DFT results

Calculations on Ga(B) in wurtzite BN (1 in 36) with r2SCAN+SOC yield a substitution energy E_sub of 4.56 eV.
Calculations on B(C) in Sc2C3N6 [No. 167] (1 in 12) with DFT-r2SCAN yield a substitution energy E_sub of 0.88 eV.
With r2SCAN+rVV10, we obtain for Sb substituting for Te (site 3 of 5) in W4Se3Te5 [P3m1] (1 in 15) a substitution energy E_sub of 1.23 eV.
With DFT-PBEsol, we obtain for Pb(Sn) (site 1 of 2) in Sn3InTe4 [No. 123] (1 in 12) a substitution energy E_sub of -0.12 eV.